Q: What does rev-vdW-DF2 give for an ordered monolayer of the alkyne C12H5F17 (R-C≡CH → RCC* + ½ H2, R = 1H,1H,2H,2H-perfluorodecyl) on bare Co(0001) substrate (3.81 molecules per nm², 2 per cell) (remark: not checked against measurements; uncertain by about 0.2 μB)?
A: The adsorption-induced change in the spin magnetic moment of the ferromagnetic slab is -1.7 μB per molecule.

Q: What does r2SCAN+rVV10 on rev-vdW-DF2 geometries give for an ordered monolayer of the phosphonic acid C11H26NO3P (R-PO(OH)2 → RPO3H* + ½ H2, R = 11-aminoundecyl) on bare Ni(111) substrate (3.85 molecules per nm², 1 per cell) (remark: not checked against measurements; uncertain by about 0.2 μB)?
A: The adsorption-induced change in the spin magnetic moment of the ferromagnetic slab is 0.2 μB per molecule.